{"formula": "Cu4Al3", "sg": "R3", "xc": "HSE06 hybrid DFT", "elastic stiffness constant C33 [GPa]": 233.9, "elastic stiffness constant C44 [GPa]": 46.62, "highest Γ-point phonon frequency of the simulation cell [cm⁻¹]": 349.0, "VRH Poisson's ratio": 0.302, "isotropic aggregate VP [km/s]": 5.549, "shear sound speed (polycrystalline) [km/s]": 2.955}
{"formula": "MgRh4In3", "sg": "I4/mmm", "xc": "HSE06 hybrid DFT", "elastic stiffness constant C33 [GPa]": 261.1, "elastic stiffness constant C44 [GPa]": 95.36, "VRH Poisson's ratio": 0.276}
{"formula": "Y3Ag2Al7", "sg": "#166", "xc": "DFT (PBEsol)", "elastic stiffness constant C33 [GPa]": 180.9, "elastic stiffness constant C44 [GPa]": 59.98, "VRH Poisson's ratio": 0.228}
{"formula": "HfZn3Al3", "sg": "#166", "xc": "HSEsol", "elastic stiffness constant C33 [GPa]": 160.3, "elastic stiffness constant C44 [GPa]": 44.26, "VRH Poisson's ratio": 0.235, "isotropic aggregate VP [km/s]": 5.219, "shear sound speed (polycrystalline) [km/s]": 3.071, "Debye temperature ΘD from the average sound velocity [K]": 388.0}
{"formula": "Ba2HfS2Se2", "sg": "#139", "xc": "DFT (PBEsol)", "elastic stiffness constant C33 [GPa]": 106.6, "elastic stiffness constant C44 [GPa]": 18.99, "VRH Poisson's ratio": 0.282, "isotropic aggregate VP [km/s]": 4.176, "shear sound speed (polycrystalline) [km/s]": 2.301, "Debye temperature ΘD from the average sound velocity [K]": 251.4}
{"formula": "Ag2TcBr6", "sg": "#148", "xc": "rVV10", "elastic stiffness constant C33 [GPa]": 32.86, "elastic stiffness constant C44 [GPa]": 10.10, "VRH Poisson's ratio": 0.325}
{"formula": "TaMo2N3", "sg": "#162", "xc": "DFT (PBEsol)", "elastic stiffness constant C33 [GPa]": 827.5, "elastic stiffness constant C44 [GPa]": 276.5, "VRH Poisson's ratio": 0.252, "isotropic aggregate VP [km/s]": 7.617, "shear sound speed (polycrystalline) [km/s]": 4.387, "Debye temperature ΘD from the average sound velocity [K]": 671.8}
{"formula": "Zr6RuTe2", "sg": "P-62m", "xc": "HSE12s", "elastic stiffness constant C33 [GPa]": 194.6, "elastic stiffness constant C44 [GPa]": 82.55, "VRH Poisson's ratio": 0.270, "isotropic aggregate VP [km/s]": 5.298, "shear sound speed (polycrystalline) [km/s]": 2.976, "Debye temperature ΘD from the average sound velocity [K]": 355.3}
{"formula": "WPt12Cu3", "sg": "#123", "xc": "DFT (PBEsol)", "elastic stiffness constant C33 [GPa]": 348.6, "elastic stiffness constant C44 [GPa]": 117.8, "VRH Poisson's ratio": 0.347}
{"formula": "CaYRh4Sn2", "sg": "P-6m2", "xc": "DFT (PBEsol)", "elastic stiffness constant C33 [GPa]": 100.0, "elastic stiffness constant C44 [GPa]": 35.49, "VRH Poisson's ratio": 0.299, "isotropic aggregate VP [km/s]": 4.181, "shear sound speed (polycrystalline) [km/s]": 2.238, "Debye temperature ΘD from the average sound velocity [K]": 278.0}
{"formula": "ordered Na0.25Li0.75BC", "sg": "#187", "xc": "DFT (PBEsol)", "elastic stiffness constant C33 [GPa]": 204.9, "elastic stiffness constant C44 [GPa]": 36.66, "highest Γ-point phonon frequency of the simulation cell [cm⁻¹]": 1154, "enthalpy of mixing ΔH_mix from the P-6m2 end members NaBC and LiBC [meV per atom]": 31.89, "VRH Poisson's ratio": 0.202}
{"formula": "CaNi2Ga2", "sg": "#129", "xc": "DFT (PBEsol)", "elastic stiffness constant C33 [GPa]": 119.6, "elastic stiffness constant C44 [GPa]": 31.60, "VRH Poisson's ratio": 0.390, "isotropic aggregate VP [km/s]": 4.596, "shear sound speed (polycrystalline) [km/s]": 1.952, "Debye temperature ΘD from the average sound velocity [K]": 259.8}
{"formula": "Pd5Zn2Al", "sg": "I4/mmm", "xc": "DFT (PBEsol)", "elastic stiffness constant C33 [GPa]": 212.3, "elastic stiffness constant C44 [GPa]": 91.27, "VRH Poisson's ratio": 0.348, "isotropic aggregate VP [km/s]": 5.044, "shear sound speed (polycrystalline) [km/s]": 2.436, "Debye temperature ΘD from the average sound velocity [K]": 338.3}
{"formula": "HfCoSi", "sg": "#139", "xc": "DFT (PBEsol)", "elastic stiffness constant C33 [GPa]": 358.7, "elastic stiffness constant C44 [GPa]": 108.7, "VRH Poisson's ratio": 0.247, "isotropic aggregate VP [km/s]": 5.731, "shear sound speed (polycrystalline) [km/s]": 3.322, "Debye temperature ΘD from the average sound velocity [K]": 452.1}
{"formula": "MgYRh4Sb2", "sg": "#166", "xc": "DFT (PBEsol)", "elastic stiffness constant C33 [GPa]": 118.8, "elastic stiffness constant C44 [GPa]": 32.95, "VRH Poisson's ratio": 0.369, "isotropic aggregate VP [km/s]": 4.398, "shear sound speed (polycrystalline) [km/s]": 2.002, "Debye temperature ΘD from the average sound velocity [K]": 261.2}
{"formula": "Ti4RuPd", "sg": "#123", "xc": "DFT (PBEsol)", "elastic stiffness constant C33 [GPa]": 225.0, "elastic stiffness constant C44 [GPa]": 92.42, "VRH Poisson's ratio": 0.289, "isotropic aggregate VP [km/s]": 6.144, "shear sound speed (polycrystalline) [km/s]": 3.345, "Debye temperature ΘD from the average sound velocity [K]": 449.7}
{"formula": "HfW3N2", "sg": "#99", "xc": "DFT (PBEsol)", "elastic stiffness constant C33 [GPa]": 561.0, "elastic stiffness constant C44 [GPa]": 144.6, "VRH Poisson's ratio": 0.286}
{"formula": "VZn2Ga", "sg": "P4/mmm", "xc": "r2SCAN meta-GGA", "elastic stiffness constant C33 [GPa]": 235.5, "elastic stiffness constant C44 [GPa]": 92.32, "VRH Poisson's ratio": 0.239, "isotropic aggregate VP [km/s]": 5.711, "shear sound speed (polycrystalline) [km/s]": 3.346, "Debye temperature ΘD from the average sound velocity [K]": 461.7}
{"formula": "Sc4RhCu2Ga", "sg": "#166", "xc": "DFT (PBEsol)", "elastic stiffness constant C33 [GPa]": 196.3, "elastic stiffness constant C44 [GPa]": 43.81, "VRH Poisson's ratio": 0.308, "isotropic aggregate VP [km/s]": 5.356, "shear sound speed (polycrystalline) [km/s]": 2.823, "Debye temperature ΘD from the average sound velocity [K]": 366.3}
{"formula": "Sc3Cu2Al", "sg": "#123", "xc": "DFT (PBEsol)", "elastic stiffness constant C33 [GPa]": 122.6, "elastic stiffness constant C44 [GPa]": 65.66, "VRH Poisson's ratio": 0.278, "isotropic aggregate VP [km/s]": 5.798, "shear sound speed (polycrystalline) [km/s]": 3.215, "Debye temperature ΘD from the average sound velocity [K]": 412.0}
{"formula": "Hf2Pt2AlSb", "sg": "#122", "xc": "r2SCAN meta-GGA", "elastic stiffness constant C33 [GPa]": 231.4, "elastic stiffness constant C44 [GPa]": 81.72, "VRH Poisson's ratio": 0.298, "isotropic aggregate VP [km/s]": 4.534, "shear sound speed (polycrystalline) [km/s]": 2.433, "Debye temperature ΘD from the average sound velocity [K]": 296.0}
{"formula": "HfMoCN", "sg": "#157", "xc": "DFT (PBEsol)", "elastic stiffness constant C33 [GPa]": 546.1, "elastic stiffness constant C44 [GPa]": 131.2, "VRH Poisson's ratio": 0.307}
{"formula": "ScAgGe", "sg": "#187", "xc": "DFT (PBEsol)", "elastic stiffness constant C33 [GPa]": 126.4, "elastic stiffness constant C44 [GPa]": 61.11, "VRH Poisson's ratio": 0.269, "isotropic aggregate VP [km/s]": 4.981, "shear sound speed (polycrystalline) [km/s]": 2.799, "Debye temperature ΘD from the average sound velocity [K]": 353.0}
{"formula": "CsAcSSe", "sg": "R3m", "xc": "DFT (PBEsol)", "elastic stiffness constant C33 [GPa]": 54.71, "elastic stiffness constant C44 [GPa]": 11.25, "VRH Poisson's ratio": 0.295, "isotropic aggregate VP [km/s]": 3.095, "shear sound speed (polycrystalline) [km/s]": 1.669, "Debye temperature ΘD from the average sound velocity [K]": 168.6}
{"formula": "ScZrTi2P2", "sg": "I4mm", "xc": "DFT (PBEsol)", "elastic stiffness constant C33 [GPa]": 298.4, "elastic stiffness constant C44 [GPa]": 96.44, "VRH Poisson's ratio": 0.248, "isotropic aggregate VP [km/s]": 7.126, "shear sound speed (polycrystalline) [km/s]": 4.127, "Debye temperature ΘD from the average sound velocity [K]": 541.2}
{"formula": "Ti4VBi2", "sg": "I4/mcm", "xc": "r2SCAN meta-GGA", "elastic stiffness constant C33 [GPa]": 137.3, "elastic stiffness constant C44 [GPa]": 34.27, "VRH Poisson's ratio": 0.247, "isotropic aggregate VP [km/s]": 4.100, "shear sound speed (polycrystalline) [km/s]": 2.377, "Debye temperature ΘD from the average sound velocity [K]": 286.9}
{"formula": "CsSnSbBr6", "sg": "#149", "xc": "r2SCAN meta-GGA", "elastic stiffness constant C33 [GPa]": 9.12, "elastic stiffness constant C44 [GPa]": 4.75, "VRH Poisson's ratio": 0.404, "isotropic aggregate VP [km/s]": 1.910, "shear sound speed (polycrystalline) [km/s]": 0.766, "Debye temperature ΘD from the average sound velocity [K]": 73.27}
{"formula": "MgY2CoC", "sg": "P4/mmm", "xc": "DFT (PBEsol)", "elastic stiffness constant C33 [GPa]": 286.8, "elastic stiffness constant C44 [GPa]": 55.47, "VRH Poisson's ratio": 0.263}
{"formula": "Sr6ZnBi2", "sg": "#189", "xc": "DFT (PBEsol)", "elastic stiffness constant C33 [GPa]": 37.39, "elastic stiffness constant C44 [GPa]": 19.91, "VRH Poisson's ratio": 0.247, "isotropic aggregate VP [km/s]": 3.036, "shear sound speed (polycrystalline) [km/s]": 1.758, "Debye temperature ΘD from the average sound velocity [K]": 174.0}
{"formula": "TiNi12Sb3", "sg": "P4/mmm", "xc": "DFT (PBEsol)", "elastic stiffness constant C33 [GPa]": 273.9, "elastic stiffness constant C44 [GPa]": 91.43, "VRH Poisson's ratio": 0.323}
{"formula": "CaMg2CdTe2Se2", "sg": "#139", "xc": "DFT (PBEsol)", "elastic stiffness constant C33 [GPa]": 105.4, "elastic stiffness constant C44 [GPa]": 26.50, "highest Γ-point phonon frequency of the simulation cell [cm⁻¹]": 210.4, "VRH Poisson's ratio": 0.263, "isotropic aggregate VP [km/s]": 4.328, "shear sound speed (polycrystalline) [km/s]": 2.455}
{"formula": "PdCo2Ge2", "sg": "#127", "xc": "DFT (PBEsol)", "elastic stiffness constant C33 [GPa]": 342.6, "elastic stiffness constant C44 [GPa]": 59.35, "VRH Poisson's ratio": 0.337, "isotropic aggregate VP [km/s]": 5.501, "shear sound speed (polycrystalline) [km/s]": 2.725, "Debye temperature ΘD from the average sound velocity [K]": 392.3}